potassium hydride in Fm-3m, cubic, holes
functional: r2SCAN+SOC
Seebeck coefficient at 300 K (doping 1e+18 per cm³): 764 μV/K
Seebeck coefficient at 300 K (doping 1e+19 per cm³): 566 μV/K
Seebeck coefficient at 300 K (doping 1e+20 per cm³): 370 μV/K
Seebeck coefficient at 300 K (doping 1e+21 per cm³): 188 μV/K

strontium metaborate in Pbcn, orthorhombic
functional: r2SCAN meta-GGA
strongest infrared line: 1411 cm-1
strongest infrared line's intensity: 2466 km/mol
total infrared intensity: 5781 km/mol
highest polar longitudinal frequency: 1586 cm-1